formula  symmetry  expt.  theory  result
Li5In2Al3S10  C222  -  r2SCAN+rVV10  crystal density 2.67 g cm⁻³; energy above the lowest-energy combination of other phases 3 meV per atom; cohesive energy of the solid 4.10 eV/atom
BaGa2SnSe6  P1  BaGa2SnSe6 (trigonal, R3): density = 5.253 g/cm³ (153 K, calculated from X-ray cell)  r2SCAN+rVV10  crystal density 5.21 g cm⁻³; energy above the lowest-energy combination of other phases 25 meV per atom; cohesive energy of the solid 3.80 eV/atom
BaYb4O5  I4/m  -  DFT-r2SCAN  crystal density 10.01 g cm⁻³; energy above the lowest-energy combination of other phases 89 meV per atom; cohesive energy of the solid 5.44 eV/atom
CePt2SiP  P4/nmm  -  DFT-PBE  crystal density 10.95 g cm⁻³; energy above the lowest-energy combination of other phases 42 meV per atom; cohesive energy of the solid 5.74 eV/atom; DOS at the Fermi level 1.12 per eV per atom